DFT results

SnSiO4 (P2) (-3% uniaxial strain along [010]) was studied in PBE0@PBE, where its computed smallest direct gap equals 4.685 eV.
Within PBEsol, W<sub>2</sub>TiIrO<sub>8</sub> (Cmm2) is found to have a DOS near E<sub>F</sub> (about ±0.4 eV) of 0.355 states/eV per atom.
A freestanding sheet of indium(II) sulfide (InS) (+1.5% in-plane uniaxial strain perpendicular to the shortest lattice vector) was studied in PET-OMAD-S (machine-learned potential), where its strain energy equals 1.087 meV atom⁻¹ and its uniaxial stress as force per unit width (positive for tension) equals 0.737 N/m.
cobalt difluoride (CoF<sub>2</sub>) (P4<sub>2</sub>/mnm) (+1.6% (001) biaxial strain, out-of-plane dimension fixed) was studied in PBEsol, where its net magnetization equals 1.00 μB/atom.